Calculated properties

With DFT-r2SCAN, we obtain for CaGe2O5 [Pbam] a band gap's slope at 300 K (by vibrations at a fixed lattice) of -0.61 meV/K, a band gap's zero point shift (by vibrations at a fixed lattice) of -581 meV and a band gap's shift at 300 K (by vibrations at a fixed lattice) of -676 meV.
Calculations on CaSnO3 [Pnma] with DFT-r2SCAN yield a band gap's slope at 300 K of -1.02 meV/K, a band gap's zero point shift of -558 meV, a band gap's shift at 300 K of -725 meV, a band gap's change from 0 to 300 K of -167 meV and a mean electronic permittivity of 3.90.
Calculations on rhombohedral boron carbide with DFT-r2SCAN yield a band gap's slope at 300 K (by vibrations at a fixed lattice) of -0.17 meV/K, a band gap's zero point shift (by vibrations at a fixed lattice) of -249 meV and a band gap's shift at 300 K (by vibrations at a fixed lattice) of -267 meV.
With DFT-r2SCAN, we obtain for wurtzite BeO [P63mc] a band gap's slope at 300 K (by vibrations at a fixed lattice) of -0.40 meV/K, a band gap's zero point shift (by vibrations at a fixed lattice) of -762 meV and a band gap's shift at 300 K (by vibrations at a fixed lattice) of -810 meV.
Calculations on AgInS2 [Pna21] with DFT-r2SCAN yield a band gap's slope at 300 K of -0.19 meV/K, a band gap's zero point shift of -80 meV, a band gap's shift at 300 K of -105 meV, a band gap's change from 0 to 300 K of -25 meV and a mean electronic permittivity of 6.40.
With DFT-r2SCAN, we obtain for GeSi3 [P-4m2] a band gap's slope at 300 K of -0.19 meV/K, a band gap's zero point shift of -42 meV, a band gap's shift at 300 K of -77 meV, a band gap's change from 0 to 300 K of -35 meV and a mean electronic permittivity of 12.30.
With DFT-r2SCAN, we obtain for Zn2GeSiP4 [I-4] a band gap's slope at 300 K (by thermal expansion) of 0.01 meV/K, a band gap's zero point shift (by thermal expansion) of 4 meV and a band gap's shift at 300 K (by thermal expansion) of 5 meV.
With DFT-r2SCAN, we obtain for rutile MgF2 [P42/mnm] a band gap's slope at 300 K (by vibrations at a fixed lattice) of -1.03 meV/K, a band gap's zero point shift (by vibrations at a fixed lattice) of -810 meV and a band gap's shift at 300 K (by vibrations at a fixed lattice) of -955 meV.